{"compound": "Sr2Bi2O2Se3", "space_group": "C2/m", "system": "(010) slab, film thickness 4.1 Å", "method": "r2SCAN", "surface energy [J/m²]": 0.43}
{"compound": "Mg2Cd3S5", "space_group": "I-4m2", "system": "(100) slab, film thickness 6.1 Å", "method": "SOGGA", "remark": "doubtful: it includes the strain energy of another functional's geometry", "surface energy [J/m²]": 0.54}
{"compound": "MnFe6Al5", "space_group": "Cmmm", "system": "(010) slab, film thickness 6.0 Å", "method": "r2SCAN", "remark": "doubtful", "surface energy [J/m²]": 1.75}
{"compound": "Sc4Ga2O", "space_group": "I4/mmm", "system": "(100) slab, film thickness 6.3 Å", "method": "r2SCAN+D3(BJ)-ATM", "surface energy [J/m²]": 1.61}
{"compound": "Ca3Cu2O5", "space_group": "Immm", "system": "(010) slab, film thickness 7.6 Å", "method": "PBEsol", "surface energy [J/m²]": 1.18}
{"compound": "CaZn3Ge2", "space_group": "C2/m", "system": "(110) slab, film thickness 7.8 Å", "method": "HSE06", "remark": "doubtful: it includes the strain energy of another functional's geometry", "surface energy [J/m²]": 0.71}
{"compound": "Hf2NiC", "space_group": "Cmcm", "system": "(001) slab, film thickness 10.1 Å", "method": "PBEsol", "surface energy [J/m²]": 2.72}
{"compound": "ZnTe (zinc telluride)", "space_group": "P6_422", "system": "(11-20) slab, film thickness 5.0 Å", "method": "PBEsol", "surface energy [J/m²]": 0.41, "observed": "ZnTe (F-43m): surface energy = 0.56 J/m² ((110) face, fracture energy, fracture experiments)"}
{"compound": "Pd2Te", "space_group": "I4/mmm", "system": "(001) slab, film thickness 16.5 Å", "method": "HSE06", "remark": "doubtful: it includes the strain energy of another functional's geometry", "surface energy [J/m²]": 1.03}
{"compound": "La6ZnBi2", "space_group": "P-62m", "system": "(10-10) slab, film thickness 7.5 Å", "method": "PET-OMat-S (machine-learned potential)", "surface energy [J/m²]": 0.66}
{"compound": "MoNiAu2", "space_group": "P4mm", "system": "(110) slab, film thickness 5.8 Å", "method": "PET-OMat-S (machine-learned potential)", "surface energy [J/m²]": 1.58}
{"compound": "Pb3S2Se", "space_group": "P2_1/m", "system": "(010) slab, film thickness 4.2 Å", "method": "r2SCAN", "surface energy [J/m²]": 0.22}
{"compound": "SrNiH6", "space_group": "R-3m", "system": "(11-20) slab, film thickness 7.0 Å", "method": "BEEF-vdW", "remark": "doubtful: it includes the strain energy of another functional's geometry", "surface energy [J/m²]": 0.65}
{"compound": "Cd4HgS4Se", "space_group": "Imm2", "system": "(010) surface, 8.3 Å film", "method": "r2SCAN+SOC", "remark": "doubtful: it includes the strain energy of another functional's geometry", "surface energy [J/m²]": 0.38}
{"compound": "AgCu4", "space_group": "P4/mmm", "system": "(101) surface, 10.6 Å film", "method": "MACE-MPA-0 (machine-learned potential)", "surface energy [J/m²]": 1.23}
{"compound": "Ca5Mg", "space_group": "P-6m2", "system": "(11-20) slab, film thickness 3.8 Å", "method": "PBEsol", "surface energy [J/m²]": 0.55}
{"compound": "AgCu9", "space_group": "P4/mmm", "system": "(101) surface, 5.1 Å film", "method": "HSEsol", "remark": "doubtful: it includes the strain energy of another functional's geometry", "surface energy [J/m²]": 1.65}
{"compound": "SnSeTe", "space_group": "Pnma", "system": "(010) slab, film thickness 8.1 Å", "method": "HSE06", "remark": "doubtful: it includes the strain energy of another functional's geometry", "surface energy [J/m²]": 0.16}
{"compound": "MgRh2In", "space_group": "Fm-3m", "system": "(110) slab, film thickness 8.9 Å", "method": "PET-OMAD-S (machine-learned potential)", "surface energy [J/m²]": 1.63}
{"compound": "InTeS2", "space_group": "R-3m", "system": "(10-10) slab, film thickness 5.4 Å", "method": "optB86b-vdW", "remark": "doubtful: it includes the strain energy of another functional's geometry", "surface energy [J/m²]": 0.52}
{"compound": "LaMnRuP2", "space_group": "I-4m2", "system": "(100) slab, film thickness 8.0 Å", "method": "PBEsol", "surface energy [J/m²]": 1.78}
{"compound": "BaAgSn", "space_group": "P4/nmm", "system": "(100) slab, film thickness 9.7 Å", "method": "BEEF-vdW", "remark": "doubtful: it includes the strain energy of another functional's geometry", "surface energy [J/m²]": 0.55}
{"compound": "ScNiSn", "space_group": "F-43m", "system": "(110) slab, film thickness 6.5 Å", "method": "PBEsol", "surface energy [J/m²]": 1.49}
{"compound": "MnSi2 (manganese disilicide)", "space_group": "I4/mmm", "system": "(001) slab, film thickness 7.3 Å", "method": "LDA (VWN)", "remark": "doubtful: it includes the strain energy of another functional's geometry", "surface energy [J/m²]": 2.39}